DFT results

* Pb₂TlKBr₆ (R3), S-on-Br substitution (S_Br) (site 1 of 2), substituted fraction x = 1/18: r²SCAN+rVV10 net spin magnetization integrated over the cell 1 Bohr magnetons, maximum site-projected spin moment 0.390 Bohr magnetons
* perovskite LuGaO3 (Pnma), (100) surface, 5.5 Å film: HISS calculated lowest direct bandgap 4.810 eV
* TiIrZnGa (F-43m), Sn substituting for Ga, 1 in 8: r2SCAN unit-cell parameter a 6.158 Å, ⟨dNN⟩ (dopant site, 8-fold coordination) 2.751 Å, volume change per atom 1.725 %
* Ca₂SrTe₃ (P3̄m1), Se-on-Te substitution (Se_Te) (next to 3 Ca and 3 Sr), substituted fraction x = 1/12: HSE06 calculated max. energy gap near EF 2.385 eV, calculated energy gap between occupied and unoccupied states 2.385 eV
* ordered In₀.₂₅Ga₀.₇₅Se (P2/m): r²SCAN+D3(BJ) calculated band gap Eg 1.2 eV
* CuPd₂Mg (C2/m), Li-on-Cu substitution (Li_Cu), substituted fraction x = 1/8: r2SCAN energy of substitution -0.5 eV
* MoW₂Ta₂N₅ (P6̄m2), neutral Mo vacancy (V_Mo), simulation box of 40 atoms: OFR2 DOS within ~0.4 eV of EF 0.329 states/eV per atom
* wurtzite-stannite CdCu₂SiS₄: HSE12s calculated max. energy gap near EF 2.576 eV, calculated energy gap between occupied and unoccupied states 2.576 eV [observed: band gap 2.45 eV (orthorhombic)]
* Y6IrRhO14 (C2): PBEsol average distance between Ir and its 6 nearest neighbours 1.950 Å, average distance between Rh and its 6 nearest neighbours 1.970 Å
* NbCoGe₂ (P4/nmm): HSE06 (remark: doubtful: it includes the strain energy of another functional's geometry) formation energy -0.2 eV/atom
* IrPTe (Pbca): HSE06 cell volume per atom 19 Å^3/atom
* AgHS (Aem2), sheet, 1 layer: GW (G0W0@r²SCAN) calculated lowest direct bandgap 4.120 eV
* SnSi₂N₄ (P2₁/m): PBEsol+D3 formation energy -0.8 eV/atom
* AlTa₄Ge (I422), neutral Ta vacancy (V_Ta), 24-atom host supercell, chemical potentials taken from the elemental phases: optB88-vdW (remark: doubtful: it includes the strain energy of another functional's geometry) defect formation enthalpy ΔHf 2.3 eV
* H₂MnAsO₅ (C2/c), neutral Mn vacancy (V_Mn), simulation box of 36 atoms: CAM-B3LYP (remark: not the ground state) calculated max. energy gap near EF 4.495 eV, calculated energy gap between occupied and unoccupied states 4.495 eV, net spin magnetization integrated over the cell 9 Bohr magnetons, maximum site-projected spin moment 2.696 Bohr magnetons
* Hf2Ti2Te5SSe2 (P1): r²SCAN+D3(BJ) DOS within ~0.4 eV of EF 0.324 states/eV per atom, ΔE_mix vs. Cm HfTiS₃Se and Cm HfTiTe₃Se 19.52 meV per atom
* CoCr₁₅ (Pm3̄m): PBEsol+DMFT long-time d-shell moment in the paramagnet (maximum over sites) 1.019 Bohr magnetons, maximum equal-time d-shell moment 2.117 Bohr magnetons
* MoSTe (P3m1), P-on-S substitution (P_S) (site 1 of 3), substituted fraction x = 1/12: r²SCAN+D3(BJ)-ATM+SOC energy of substitution 1.4 eV
* ZnCuPtTa (F4̄3m): r2SCAN formation energy -0.3 eV/atom
* ordered Cd₀.₅Zn₀.₅Se₀.₇₅Te₀.₂₅ (C2), Ga-on-Zn substitution (Ga_Zn), with 12.5% gallium: r2SCAN unit-cell parameter a 13.33 Å, b-axis length 6.060 Å, lattice parameter c 6.066 Å, ⟨dNN⟩ (dopant site, 4-fold coordination) 2.583 Å, volume change per atom 1.312 %
* CaInB2O6 (R-3), Si substituting for In, 1 in 4: PBEsol DOS within ~0.4 eV of EF 0.472 states/eV per atom
* SnAuCa₄N₂(110) slab (Amm2), film thickness 7.1 Å: r²SCAN+D3(BJ) DOS within ~0.2 eV of EF 0.438 states/eV per atom
* Sr2Pd4SnSb3 (P-4m2), neutral Sb vacancy (4-fold site), 30-atom cell: PBEsol DOS within ~0.4 eV of EF 0.507 states/eV per atom
* HgLi₂Br₄ (I4̄2m), neutral antisite Li on the Hg sublattice (Li_Hg), 35-atom host supercell, chemical potentials taken from the elemental phases: r²SCAN+D4 defect formation enthalpy ΔHf -0.7 eV